DFT results

amorphous InGaZnO4 with a low mass density of 5.53 g cm⁻³, O atom (bonded to 2 In and 1 Ga; 3.23 Å from the defect) at interstitial H (charge -1; as a hydroxyl; nearest metals In at 2.5 Å, In at 2.7 Å, Ga at 2.9 Å, In at 3.0 Å and Ga at 3.0 Å) / LAK on r2SCAN geometries (remark: such values missed their lab check; a learned potential made the glass; it may ionize in a larger cell; metals trap two of the electrons, and in HSE06 such forms are almost never as stable as charge +1) / ¹⁷O C_Q: 4.79 MHz